DFT results

Calculations on ZrHfN₂ (P3̄m1, No. 164) (ordering with P3̄m1 symmetry, 25% of pairs unlike) with PET-MAD-S 1.6 (machine-learned potential) yield a volume of 11.8 Å³ per atom.